formula, symmetry, case, theory, remark, result
Ni₃Al (trinickel aluminide), Pm3̄m, "interstitial N atom (Nᵢ), NH₃/H₂ atmosphere at 1 bar per gas, in the absence of compound formation", PBEsol on rescaled r2SCAN geometries, "not checked against measurements; run without spin, though r2SCAN would give the crystal moments; beyond the dilute limit, so only a formal value", log10 of the nitrogen solubility (atoms per host atom) at 400 °C -1.6; log10 of the nitrogen solubility (atoms per host atom) at 800 °C -0.7
Os, P63/mmc, "interstitial N, under 1 bar each of NH3 and H2, if no compound forms", PBEsol on rescaled r2SCAN geometries, the same calculation in r2SCAN missed its lab check on heats of solution, log10 of the nitrogen solubility (atoms per host atom) at 100 °C -52.9; log10 of the nitrogen solubility (atoms per host atom) at 400 °C -28.8; log10 of the nitrogen solubility (atoms per host atom) at 800 °C -17.5